Calculated properties

Formula, Symmetry, Case, Method, Remark, Result
ferroelectric o-phase (Pca21) Hf0.5Zr0.5O2 (001) layer between two grounded Ti-terminated TiN (111) contacts, -, "8 cation planes thick, ordered alloy, rock-salt TiN strained to fit the film, abrupt single-domain model, polarization counted from cubic fluorite, with Hf in place of all the outermost cations at its top interface, polarized away from the top interface", RPBE on r²SCAN+rVV10 geometries, the same calculation in HSE06 missed its lab check; the film became distorted at an interface, electron injection barrier at the electrode from which the polarization points away 0.72 eV; n-type Schottky barrier with polarisation pointing towards the interface 0.33 eV; hole injection barrier at the electrode from which the polarization points away 3.41 eV; EF − EV at the interface that the polarisation points towards 3.80 eV
polar orthorhombic hafnium(IV) oxide, Pca21, "Mg–C complex (Mg_Hf–C_O), charge +2, at a 3-fold site of O, C1 symmetry, local vibrational mode: the 2nd highest of 3, mainly a stretch of O-C", r2SCAN meta-GGA, "its lab check passed, but had no case like this", harmonic vibrational frequency shift on substituting ¹³C for the defect's ¹²C -30.3 cm-1; harmonic isotopic shift on replacing ¹⁶O with ¹⁸O at a site 1.32 Å from the defect's C -19.4 cm-1
a-In-Ga-O (cation ratio In:Ga = 1:1), -, "O atom (neighbours Ga at 1.84 Å (which has 3 O), In at 2.15 Å (6 O), In at 2.16 Å (5 O); 2.44 Å from the defect) at an O vacancy holding one H (charge -1; as H on metal; the missing O was bonded to 2 In and 1 Ga; nearest metals Ga at 1.5 Å, In at 1.8 Å, In at 2.3 Å, Ga at 3.0 Å and Ga at 3.3 Å)", HSE06 on r²SCAN geometries, "such values missed their lab check; a learned potential made the glass; it may ionize in a larger cell; metals trap two of the electrons, and in HSE06 such forms are almost never as stable as charge +1; the sign means little, as η is near 1", ¹⁷O quadrupole coupling constant (C_Q) 4.55 MHz; asymmetry ηQ of the quadrupole coupling tensor 0.92
hafnium zirconate (HfZrO4), Cmmm, K incorporated on the Hf sublattice (K_Hf), r2SCAN meta-GGA, -, number of singly occupied orbitals in the -2 charge state 1; number of singly occupied orbitals in the -3 charge state 0.0
amorphous In-Ga-Zn oxide (In:Ga:Zn = 1:4:1), -, "Ga atom (bonded to 4 O; 3.22 Å from the defect) at interstitial H (charge +1; as a hydroxyl; nearest metals Ga at 2.3 Å, In at 2.8 Å, Ga at 3.0 Å, Zn at 3.1 Å and Ga at 3.2 Å)", HSE06 on r²SCAN geometries, such values missed their lab check; a learned potential made the glass; includes a lasting rearrangement of the glass, NQCC C_Q for Ga-71 9.2 MHz
dissociation of adsorbed SiCl into adsorbed Cl and Si on the Co/Si-terminated CoSi2(110) surface, -, -, r²SCAN+rVV10//rev-vdW-DF2, not checked against measurements, ΔEr (each adsorbed species calculated separately) 0.47 eV
elemental silicon (Si), -, "complex of a vanadium interstitial and substitutional Au, charge +2, spin 1, about C2v symmetry, nucleus: Au with 4 Si at 2.42 to 2.48 Å and 1 V at 2.75 Å, part of the defect, 2.75 Å from the atom with the most spin", HSE06 hybrid DFT, -, spin density integrated over the atom's Voronoi cell -0.114 electrons; p contribution to the site's PAW-sphere spin magnetisation -0.060 electrons; d-projected spin magnetization within the atom's PAW sphere -0.020 electrons
amorphous WSi2 with one added Y atom, -, "inserted into the largest voids, then relaxed, average over sites", RPBE on r²SCAN geometries, not checked against measurements; a learned potential made the glass, incorporation energy with respect to bulk Y -1.06 eV
a-InGaZnO4 with OH coverage of 6.9 nm⁻², -, "C atom (in C6H15O3Ti; bonded to 3 H and C; one of 4 alike) of the adsorbed product of the step O-Ti(OiPr)3* + H2O → O-Ti(OH)(OiPr)2* + iPrOH (earlier: Ti(OiPr)4 binds at O-H and loses OiPr as iPrOH), surface coverage 0.86 nm⁻²", PBEsol ΔSCF on r²SCAN+rVV10 geometries, "not checked against measurements; one small patch, and a learned potential made the glass; the surface is metastable, as it has a lower form; the product may have lower forms", core-level C 1s binding-energy shift (relative to C bonded to 3 H and C in gaseous Ti(OiPr)4) -0.43 eV
a-Ga-Zn-O (cation ratio Ga:Zn = 1:1), -, "O atom (neighbours Ga at 1.84 Å (which has 4 O), Ga at 1.85 Å (4 O), Zn at 1.93 Å (4 O); 3.76 Å from the defect) at an O vacancy (charge +2; the missing O was bonded to 2 Ga and 1 Zn; nearest metals Ga at 1.9 Å, Zn at 2.0 Å, Ga at 2.7 Å, Ga at 3.3 Å and Zn at 3.4 Å)", r²SCAN with half a core hole, such values missed their lab check; a learned potential made the glass, "ΔE_onset (O K-edge XAS, relative to the same atom without the defect) -0.20 eV; O K-edge XANES centroid shift (same atom, with defect minus without) 0.50 eV"
m-zirconium(IV) oxide, -, "La–C complex (La_Zr–C_O), charge 0, spin 1/2, on the O site with 4 Zr at a mean 2.21 Å, about C1 symmetry, nucleus: La with 6 O at 2.25 to 2.46 Å and 1 C at 2.57 Å, part of the defect, 2.57 Å from the atom with the most spin", HSE06 hybrid DFT, the isotropic part lacks core polarization, smallest-magnitude principal value of the ¹³⁹La hyperfine tensor -8.92 MHz; intermediate-magnitude principal value of the ¹³⁹La hyperfine tensor -13.7 MHz; eigenvalue of the ¹³⁹La hyperfine interaction tensor with the largest absolute value 39.1 MHz
MgZn3Se4, P-43m, "Co on Mg's site, an ordered alloy, with the pure elements as reservoirs", r²SCAN with HSE06 band edges, not checked against measurements, E_form (EF at midgap) 2.26 eV; favoured charge state with the Fermi energy at the middle of the band gap 0.00 e
first intermediate in the aqueous cleavage of the Si-O bond of Si(OSiH3)2(OH)-OH (a cluster model of SiO2) by HF with H3PO4, -, "3 further explicit waters, etchant at 1 mol/L, its parts already together, associative path; at this point: adduct", ωB97M-V/SMD//B3LYP-D4, -, WBI(Si–O_leaving) 0.66; central Si atomic charge (IAO) 1.90 e; IAO charge q(O) of the leaving atom -0.85 e; Wiberg bond index (WBI) for the new Si-F bond 0.47
"F2 on θ = 0.5 ML O (threefold hollows, 2×1) on W(110)", -, "coverage 0.88 per nm², reacted: split into 2 × F (on W), 1 F-F bond opened", vdW-DF2, not checked against measurements, reactive adsorption energy relative to the gas-phase molecule (negative = exothermic) -7.45 eV
the reaction SiH3Cl* → SiH3* + Cl* on Si-terminated C54-TiSi2(111) precovered with 1.7 C6H6 per nm², -, 1.82 nm² cell, rev-vdW-DF2, "this method missed its lab check on clean surfaces' barriers; a pose with a barely broken bond is lower; an adsorbed state may be short-lived; only an estimate, as no saddle converged", "forward barrier Ea,fwd, referenced to the adsorbed reactant 0.16 eV"
wet-chemical oxidation of the Si-Si bond in the native-oxide-on-silicon model cluster SiH(OSiH3)2-SiH3 by aqueous H2O2 containing HCl, -, one-step oxidation by 1 molar preassociated etchant with 3 added explicit waters, PBE0-D3(BJ)/SMD//B3LYP-D4, this method missed its lab check; the change with temperature is unreliable, "log10 k (Eyring, per bond, k in s⁻¹, 80 °C, 1 M preassociated etchant) -4.8"
the reactant complex of the gas-phase protolysis Pt(CH3)2(cod) + (CH3)2NNH2 → Pt(CH3N(CH3)NH)(CH3)(cod) + CH4, -, "singlet; cod: 1,5-cyclooctadiene", ωB97M-V//ωB97X-D3(BJ), not checked against measurements, enthalpy relative to the separated reactants at 298 K -31.4 kJ/mol
SrTiO3 in the cubic Pm-3m structure with 4.17% of the O atoms replaced by Cl (2.1×10²¹ cm⁻³), -, "neutral dopants arranged periodically, fixed undoped r2SCAN cell, without spin-orbit interaction", TASK on r²SCAN geometries, the same calculation in HSE06 missed its lab check; forms that distort the whole host were lower, theoretical doping-induced band gap change between the host-like band edges 0.135 eV
bare Ag(111), -, "O atom (in ClMoO2; bonded to Mo) of the adsorbed product of the step MoO2Cl2 → MoO2Cl* + Cl*, coverage 0.87 per nm²", RPBE ΔSCF on r²SCAN+rVV10 geometries, "its lab check passed, but had no case like this; the product may have lower forms", "EB(O 1s) (EF = 0, calibrated to one experimental line) 529.99 eV"
a-Ga-Zn-O (cation ratio Ga:Zn = 1:2), -, "O atom (bonded to 1 Ga and 2 Zn; 2.58 Å from the defect) at interstitial H (charge -1; as H on metal; nearest metals Zn at 1.6 Å, Zn at 1.7 Å, Zn at 2.3 Å, Zn at 2.5 Å and Ga at 2.9 Å)", r2SCAN meta-GGA, such values missed their lab check; a learned potential made the glass; usually not the lowest form at this charge, ¹⁷O quadrupole coupling constant (C_Q) 4.36 MHz; asymmetry ηQ of the quadrupole coupling tensor 0.44
a-Ga-Zn-O (cation ratio Ga:Zn = 2:1), -, "O atom (bonded to 2 Ga and 1 Zn; 2.87 Å from the defect) at interstitial H (charge -1; as H on metal; nearest metals Zn at 1.6 Å, Ga at 1.9 Å, Ga at 2.9 Å, Ga at 2.9 Å and Ga at 3.0 Å)", HSE06 on r²SCAN geometries, such values missed their lab check; a learned potential made the glass; usually not the lowest form at this charge, ¹⁷O quadrupole coupling constant (C_Q) 5.02 MHz
Cu_i near the a-Al2O3/a-InGa3Zn2O8 interface, -, "1.0 Å inside a-InGa3Zn2O8 from interface 2, O coordination number 4 (q = +3) and 2 (q = +1)", HSE06 hybrid DFT, one site in one model; the glass itself may hold the carrier; includes a wider rearrangement of the stack; the defect moves or rebonds away from this site; not converged with the cell's size, (+2/+1) charge transition level above the a-Al2O3 VBM 2.24 eV; conduction band minimum of amorphous Al2O3 minus the (+2/+1) charge transition level 3.20 eV
atomic oxygen bound to Ir(211) in the presence of 1.6 preadsorbed acac ligands per nm², -, "1.82 nm² cell, acac: acetylacetonate", RPBE//rev-vdW-DF2, the same calculation in rev-vdW-DF2 missed its lab check on clean surfaces; the layer has a lower arrangement that the search missed; the search may have missed a lower arrangement of the layer; the clean surface's cell may differ in width, adsorption energy penalty vs. the clean surface (positive = weaker binding) 0.05 eV
"MFM capacitor at V = 0 (film: Pca21 ZrO2 (001), both electrodes: W (110))", -, "8 cation planes thick, bcc W strained to fit the film, abrupt single-domain model, polarization counted from cubic fluorite, with 1/2 O removed for each outermost cation at its top interface, polarized toward the top interface", LDA on r²SCAN+rVV10 geometries, the same calculation in HSE06 missed its lab check, electron injection barrier at the electrode from which the polarization points away 1.24 eV; n-type Schottky barrier with polarisation pointing towards the interface 1.06 eV; hole injection barrier at the electrode from which the polarization points away 2.58 eV; EF − EV at the interface that the polarisation points towards 2.75 eV